formula & symmetry & functional & remark & enthalpy of mixing ΔH$_{mix}$ from the Pm end members Sn$_3$GeSi$_2$N$_8$ and Zr$_3$GeSi$_2$N$_8$ [meV atom⁻¹] \\
\hline
Sn$_2$ZrGeSi$_2$N$_8$ & Pm, monoclinic & DFT (LDA) & doubtful: the cell and its end members may not have kept one structure & -4.857 \\